compound & symmetry & case & theory & result \\
\hline
Ge3C & P3m1, no. 156 & ε_biax = -1.6% in the (0001) plane & GFN1-xTB (tight binding) & density of states within about 0.2 eV of the Fermi energy 0.132 states/eV per atom; strain energy per atom 5.406 meV per atom; average in-plane stress (tensile positive) -2.978 GPa \\
HfTiSe2Te2 & - & isolated sheet & DFT (r2SCAN) & density of states within about 0.2 eV of the Fermi energy 0.238 states/eV per atom \\
BaSrNb2O6 & P4/mmm, no. 123 & [110], [001] shear strain component = +6.75% & SCAN & density of states within about 0.2 eV of the Fermi energy 0.258 states/eV per atom \\
AuZn2 & I4/mmm, no. 139 & - & WC & density of states within about 0.2 eV of the Fermi energy 0.253 states/eV per atom; average electron speed at the Fermi level 11.96 10⁵ m/s \\
Li2MnCoP2 & P-4m2, no. 115 & ε_biax = -0.5% in the (001) plane & DFT-PBE & density of states within about 0.2 eV of the Fermi energy 0.552 states/eV per atom; strain energy per atom 0.378 meV per atom; average in-plane stress (tensile positive) -0.934 GPa \\
NbSSe & - & isolated sheet & DFT-PBEsol & density of states within about 0.2 eV of the Fermi energy 0.891 states/eV per atom \\
MnCo & Pm-3m, no. 221 & ε_biax = +3% in the (111) plane, all other strains zero & DFT-PBEsol & density of states within about 0.2 eV of the Fermi energy 0.923 states/eV per atom; average electron speed at the Fermi level 2.922 10⁵ m/s; spin polarisation in the vicinity of the Fermi level 82.06 %; highest spin moment of any atom 2.832 μB; strain energy per atom 30.17 meV per atom; average in-plane stress (tensile positive) 13.73 GPa \\
WPtS4 & P2/m & - & DFT (r2SCAN) & density of states within about 0.2 eV of the Fermi energy 0.436 states/eV per atom \\
Ti2ZrMoSi4 & Pmm2, no. 25 & - & DFT (LDA) & density of states within about 0.2 eV of the Fermi energy 0.651 states/eV per atom \\
Li2LaIn & Fm-3m, no. 225 & - & DFT (r2SCAN) & density of states within about 0.2 eV of the Fermi energy 0.224 states/eV per atom; average electron speed at the Fermi level 4.065 10⁵ m/s \\
SnPtSe4 & C2/m, no. 12 & - & DFT (LDA) & density of states within about 0.2 eV of the Fermi energy 0.151 states/eV per atom \\
ZrIr4Ga & F-43m, no. 216 & - & DFT-PBE & density of states within about 0.2 eV of the Fermi energy 0.943 states/eV per atom \\
LaRh2As2 & P4/nmm & - & DFT-PBE & density of states within about 0.2 eV of the Fermi energy 0.700 states/eV per atom \\
MnRu3 & P4/mmm, no. 123 & lattice fixed to that of MnFe3 & DFT-PBEsol & density of states within about 0.2 eV of the Fermi energy 1.185 states/eV per atom; average electron speed at the Fermi level 3.354 10⁵ m/s; spin polarisation in the vicinity of the Fermi level 17.65 %; highest spin moment of any atom 1.864 μB \\
WMoP2Cl2 & P-6m2 & - & r2SCAN+rVV10 & density of states within about 0.2 eV of the Fermi energy 0.640 states/eV per atom \\
W2RhCoAl4 & R-3m, no. 166 & external pressure of 12 GPa & WC & density of states within about 0.2 eV of the Fermi energy 1.149 states/eV per atom; spin polarisation in the vicinity of the Fermi level -49.36 %; highest spin moment of any atom 0.906 μB \\